Crystal; Space group; Case; Theory; AMSET electron mobility along the second-best axis at room temperature [cm²/(V s)]; Polar optical phonon (POP) fraction of intrinsic electron scattering at room temperature [%]; Electron POP scattering rate at room temperature (undoped crystal) [per ps]; Electron mobility at n = 10¹⁹ cm⁻³ and 300 K (AMSET) [cm²/(V s)]; n-type electrical conductivity from AMSET at a carrier density of 10¹⁹ cm⁻³ and T = 300 K [S/cm]; n-type PF_max at room temperature (AMSET, best axis) [μW/(cm K²)]
BaSrC3; Cm; temperature: 300, carriers: electrons, doping: 19; r²SCAN; 27; 91; 78.0; 32; 52; 11.0
hexagonal CsPrS2; P63/mmc, no. 194; temperature: 300, carriers: electrons, doping: 19; r²SCAN; 24; 98; 144.7; 46; 74; 21.2
tetragonal AuInSe2; I-42m, no. 121; temperature: 300, carriers: electrons, doping: 19; r²SCAN; 40; 96; 86.7; 69; 110; 5.6
rhombohedral Mg13InTe7Se7; R3, no. 146; temperature: 300, carriers: electrons, doping: 19; r²SCAN; 27; 97; 98.7; 28; 45; 2.8